monoclinic Sc4S5Se(010) (space group C2/m), 3.7 Å film; DFT (PBEsol); calculated minimum direct energy gap 1.557 eV
orthorhombic ScInN2(010) (space group Pmc21), 18.3 Å film; HSE06 hybrid DFT; calculated minimum direct energy gap 2.726 eV